| Compound | Space group | Theory | Remark | Result |
|---|---|---|---|---|
| WOs2Ni | P4/mmm | DFT (LDA) | - | density of states within about 0.2 eV of the Fermi level 0.487 states/eV per atom; mean Fermi velocity 5.500 10⁵ m/s |
| Ti2TaNbCu2Al10 | I4/mmm, tetragonal | MACE-MPA-0 (machine-learned potential) | without LO-TO splitting | highest zone-center phonon frequency 360 cm-1 |
| LuCrRh6 | P4/mmm | MS0 | - | density of states within about 0.2 eV of the Fermi level 0.610 states/eV per atom |
| NbCr3Al2C2 | P3m1 | SevenNet-l3i5 (machine-learned potential) | without LO-TO splitting | highest zone-center phonon frequency 626 cm-1 |